HfTa3WC5 [I4mm], (110) surface, 8.9 Å film by HSE06 → density of states within about 0.2 eV of the Fermi level 0.252 states/eV per atom